Simulation summary

1. wurtzite Al0.67Sc0.33N doped with 2.08% B on the cation sites, zero stress, one Al31Sc16BN48 SQS supercell, coherent switching path through the planar layered-hexagonal structure: r²SCAN+rVV10 (remark: this method missed its lab check; real films switch at far lower fields) theoretical intrinsic coercivity from the steepest slope of the polarization-reversal path, forward 15.4 MV/cm, intrinsic coercive field from the maximum slope of the switching path, backward 13.9 MV/cm
2. amorphous SiO2 film surface with an areal OH density of 4.1/nm², reaction [C2H3O2]* + Ru(acac)2(CO)2 → [C2H3O2]Ru(acac)2(CO)* + CO (Ru(acac)2(CO)2 = bis(acetylacetonato)dicarbonylruthenium) at a full inhibitor layer of acetic acid (bound by AcOH + OH* → C2H3O2* + H2O; 3.4 per nm²), less one molecule per cell,, surface cell area 1.45 nm²: r²SCAN+rVV10 (remark: not checked against measurements; one patch of a glass that a learned potential made; the slab has a lower form) ΔE_rxn (separated reactants → adsorbed products) 0.35 eV